Calculated properties

- second intermediate in the aqueous cleavage of the Si-N bond of SiF2-NH in the ring SiF2NH(SiH2NH)3 (a cluster model of silicon nitride) by water (helped by H3PO4), 3 further explicit waters, etchant at 1 mol/L, associative path; at this point: adduct: ωB97M-V/SMD//B3LYP-D4 Si-N Wiberg bond order (bond to the leaving group) 0.55, intrinsic atomic orbital charge on the central Si 1.90 e, intrinsic atomic orbital charge on the leaving N -0.97 e, Si-O Wiberg bond order (new bond) 0.53
- IM2 in H3PO4-assisted H2O cleavage of the Si–N bond of the SiCN model cluster Si(OH)3–N(CH3)SiH3 in water, 3 further explicit waters, etchant at 1 mol/L, associative path; at this point: adduct: ωB97M-V/SMD//B3LYP-D4 Si-N Wiberg bond order (bond to the leaving group) 0.41, intrinsic atomic orbital charge on the central Si 1.85 e, intrinsic atomic orbital charge on the leaving N -0.78 e
- the first intermediate in the aqueous cleavage of the Si-N bond of Si(OSiH3)(NH2)2-NHSiH3 (a cluster model of silicon oxynitride) by OH⁻ with N(CH3)4⁺, 3 further explicit waters, etchant at 1 mol/L, its parts already together, associative path; at this point: adduct: ωB97M-V/SMD//B3LYP-D4 Si-N Wiberg bond order (bond to the leaving group) 0.72, intrinsic atomic orbital charge on the central Si 1.73 e, intrinsic atomic orbital charge on the leaving N -1.17 e
- the third transition state in the aqueous cleavage of the Si-N bond of Si(NH2)3-N(SiH3)2 (a cluster model of silicon nitride) by HF with H3PO4, 3 further explicit waters, etchant at 1 mol/L, its parts already together, associative path; at this point: Si-O forms and H transfer: ωB97M-V/SMD//B3LYP-D4 Si-N Wiberg bond order (bond to the leaving group) 0.70, intrinsic atomic orbital charge on the central Si 1.77 e, intrinsic atomic orbital charge on the leaving N -1.33 e, Si-O Wiberg bond order (forming bond) 0.12
- second transition state in the aqueous cleavage of the Si-N bond of Si(NH2)2(OH)-N(SiH3)2 (a cluster model of silicon nitride) by HO2⁻ (keeping its O-O bond), 3 further explicit waters, etchant at 1 mol/L, associative path; at this point: H transfer: ωB97M-V/SMD//B3LYP-D4 Si-N Wiberg bond order (bond to the leaving group) 0.41, intrinsic atomic orbital charge on the central Si 1.72 e, intrinsic atomic orbital charge on the leaving N -1.20 e
- INT3 of Si-N bond cleavage in the Si₃N₄ cluster model Si(NH2)2(OH)-NHSiH3 by H3PO4 in aqueous solution, 1 further explicit water, etchant at 1 mol/L, associative path; at this point: adduct: ωB97M-V/SMD//B3LYP-D4 Si-N Wiberg bond order (bond to the leaving group) 0.46, intrinsic atomic orbital charge on the central Si 1.79 e, intrinsic atomic orbital charge on the leaving N -0.94 e
- sixth transition state in the aqueous cleavage of the Si-N bond of Si(NHSiH3)(NH2)2-NHSiH3 (a cluster model of silicon nitride) by two HF, 3 further explicit waters, etchant at 1 mol/L, its parts already together, associative path; at this point: Si-N breaks: ωB97M-V/SMD//B3LYP-D4 Si-N Wiberg bond order (bond to the leaving group) 0.19, intrinsic atomic orbital charge on the central Si 1.83 e, intrinsic atomic orbital charge on the leaving N -0.97 e
- second activated complex formed as water breaks the Si–N bond of SiF3-NHSi(CH3)3 (a cluster mimicking SiCN) with the help of H3PO4 in an aqueous medium, 3 further explicit waters, etchant at 1 mol/L, associative path; at this point: H transfer: ωB97M-V/SMD//B3LYP-D4 Si-N Wiberg bond order (bond to the leaving group) 0.68, intrinsic atomic orbital charge on the central Si 1.97 e, intrinsic atomic orbital charge on the leaving N -1.09 e
- second transition state in the aqueous cleavage of the Si-N bond of SiF2-NH in the ring SiF2NH(SiH2NH) (a cluster model of silicon nitride) by water (helped by H3PO4), 3 further explicit waters, etchant at 1 mol/L, associative path; at this point: 3 H transfers: ωB97M-V/SMD//B3LYP-D4 Si-N Wiberg bond order (bond to the leaving group) 0.70, intrinsic atomic orbital charge on the central Si 1.88 e, intrinsic atomic orbital charge on the leaving N -1.18 e
- wet-etch intermediate for aqueous cleavage of the Si-N bond in Si(NH2)3-NH2, a cluster representing silicon nitride, by H3PO4, 1 further explicit water, etchant at 1 mol/L, associative path; at this point: adduct: ωB97M-V/SMD//B3LYP-D4 Si-N Wiberg bond order (bond to the leaving group) 0.44, intrinsic atomic orbital charge on the central Si 1.74 e, intrinsic atomic orbital charge on the leaving N -0.76 e, Si-O Wiberg bond order (new bond) 0.64
- first intermediate in silicon nitride wet etching, modeled as aqueous Si-N hydrolysis of the Si(NH2)(OH)2-N(SiH3)2 cluster with assistance from NH3, 3 further explicit waters, etchant at 1 mol/L, associative path; at this point: adduct: ωB97M-V/SMD//B3LYP-D4 Si-N Wiberg bond order (bond to the leaving group) 0.67, intrinsic atomic orbital charge on the central Si 1.77 e, intrinsic atomic orbital charge on the leaving N -1.32 e
- first TS of Si-N bond scission by H3PO4 in aqueous solution (SiF3-NHSiF3 cluster model of silicon nitride), 3 further explicit waters, etchant at 1 mol/L, associative path; at this point: Si-O forms and 2 H transfers: ωB97M-V/SMD//B3LYP-D4 Si-N Wiberg bond order (bond to the leaving group) 0.79, intrinsic atomic orbital charge on the central Si 2.07 e, intrinsic atomic orbital charge on the leaving N -1.23 e, Si-O Wiberg bond order (forming bond) 0.10
- third transition state in the aqueous cleavage of the Si-N bond of Si(NH2)2(OH)-NH2 (a cluster model of silicon nitride) by OH⁻ with N(CH3)4⁺, 3 further explicit waters, etchant at 1 mol/L, its parts already together, associative path; at this point: Si-N breaks and H transfer: ωB97M-V/SMD//B3LYP-D4 Si-N Wiberg bond order (bond to the leaving group) 0.29, intrinsic atomic orbital charge on the central Si 1.75 e, intrinsic atomic orbital charge on the leaving N -0.78 e
- second intermediate formed during Si–N scission of the Si3N4 model cluster SiF3-N(SiH3)2 by HF2⁻ in water, no further explicit waters, etchant at 1 mol/L, associative path; at this point: adduct: ωB97M-V/SMD//B3LYP-D4 Si-N Wiberg bond order (bond to the leaving group) 0.38, intrinsic atomic orbital charge on the central Si 1.99 e, intrinsic atomic orbital charge on the leaving N -1.10 e
- transition state 3 for aqueous-phase rupture of the Si–N bond by HF2⁻ in a SiF3-N(SiH3)2 cluster representing silicon nitride, 4 further explicit waters, etchant at 1 mol/L, associative path; at this point: 2 H transfers: ωB97M-V/SMD//B3LYP-D4 Si-N Wiberg bond order (bond to the leaving group) 0.53, intrinsic atomic orbital charge on the central Si 1.95 e, intrinsic atomic orbital charge on the leaving N -1.30 e
- first transition state in the aqueous cleavage of the Si-N bond of Si(CH3)(NH2)2-NHSiH3 (a cluster model of SiCN) by HO2⁻ (keeping its O-O bond), 3 further explicit waters, etchant at 1 mol/L, associative path; at this point: Si-O forms: ωB97M-V/SMD//B3LYP-D4 Si-N Wiberg bond order (bond to the leaving group) 0.76, intrinsic atomic orbital charge on the central Si 1.63 e, intrinsic atomic orbital charge on the leaving N -1.17 e, Si-O Wiberg bond order (forming bond) 0.21